DFT results

freestanding Hf0.5Zr0.5O2 membrane with (010) faces and 6 cation layers, derived from the polar oIII polymorph (Pca2_1), polar axis: c, cation order: alternating Hf/Zr planes, cell: 1×2, adsorbates: none by one-shot HSE06 on r2SCAN+rVV10 orbitals and geometries (remark: not checked against measurements; it may have no barrier to the lower form; only metastable) -> surface energy σ (mean of both faces) 1.83 J/m², ΔE vs. bulk monoclinic (P21/c) 572.4 meV per cation
free-standing (112) slab of tetragonal (P42/nmc) ZrO2 with 8 cation layers, hkl for a 3.6 × 3.6 × 5.2 Å cell, ε_biax = +1.5%, bare by r2SCAN+rVV10 (remark: not checked against measurements; it may have no barrier to the lower form; only metastable) -> surface energy σ (mean of both faces, relative to the equally strained crystal) 1.93 J/m², energy relative to the unstrained bulk monoclinic (P21/c) phase 649.0 meV per cation, ΔE above the lowest-energy configuration found for the same film 62 meV per cation, magnitude of the vacuum-level offset between the two faces 0.00 eV
freestanding HfO2 membrane with (111) faces and 4 cation layers, derived from the polar oIII polymorph (Pca2_1), polar axis [001], coverage of 4 H2O per 45 Å² on each face, with 1 H⁺ per 45 Å² shifted from the positive face to the negative face by r2SCAN+rVV10 (remark: not checked against measurements) -> surface energy σ (mean of both faces, relative to the crystal and free H2O at 0 K) -0.29 J/m², E − E_ref (ref.: bulk monoclinic P21/c with isolated H2O at 0 K) -57.9 meV per cation, E_rel of the parent crystal (reference: bulk monoclinic P21/c) 44.8 meV per cation, change in total energy per cell when the adsorbate-free film takes up H2O (negative if stabilizing) -11.303 eV